La₆GeTe₅ in C2/m / MACE-MPA-0 (machine-learned potential) (remark: without LO-TO splitting) / highest phonon wavenumber at q = 0 (without LO–TO splitting) 145 cm-1
Sc6Ag5Sn, (001) film, about 7 Å thick ({110} on the underlying cubic axes) / PBEsol / a-axis length 4.807 Å / lattice constant b 6.837 Å / average nearest-neighbor distance 2.878 Å / thickness between the outermost atoms 4.891 Å
NpAsSe in P4/nmm, neutral missing Np atom (VNp), simulation box of 24 atoms / LDA / DOS near E_F (about ±0.4 eV) 1.837 states/eV per atom / spin polarisation in the vicinity of the Fermi level 85.51 % / net spin magnetic moment per cell 22.66 Bohr magnetons / largest single-site spin moment (m_max) 3.130 Bohr magnetons
In₃Se₂S₂ (110) surface in C2/m, slab thickness = 7.4 Å / BEEF-vdW / E_vac − E_F 5.2 eV
barium cobalt oxide Ba₅Co₅O₁₄ in P-3m1, S-on-O substitution (SO) (site 1 of 3), 1 out of 14 / r²SCAN+rVV10 / energy of substitution 1.8 eV
La-Ir-Pt-Sn compound La₂Ir₃PtSn₄ in P-4m2, neutral missing La atom (VLa), 30-atom supercell, elemental reference states / r²SCAN / ΔE_f 4.5 eV
yttrium zirconium tantalum nitride Y₃Zr₃TaN₈ in R-3m, Nb-on-Zr substitution (NbZr), 1 out of 12 / PET-OMAD-S (machine-learned potential) / energy of substitution 1.5 eV
ordered Cd₀.₅Zn₀.₅PbAs₂ in I-4 / LDA / DOS near E_F (about ±0.4 eV) 0.139 states/eV per atom
orthorhombic yttrium monoaluminate / DD-RSH-CAM / calculated largest eigenvalue gap in the neighborhood of the Fermi level 9.105 eV / calculated occupied-unoccupied gap 9.105 eV
RhPdAs, (100) film, about 8 Å thick (on the ordered crystal's own axes), with Ir for the outermost Rh / v2-sregTM / E_vac − E_F 4.9 eV
ordered K₂.₅Li₀.₅Sb in R-3m / PBEsol / calculated energy gap 0.6 eV
Ti5AlSb2 in I4/mcm, (101) surface, 11.5 Å film / BEEF-vdW (remark: doubtful: it includes the strain energy of another functional's geometry) / surface energy γ 1.6 J/m2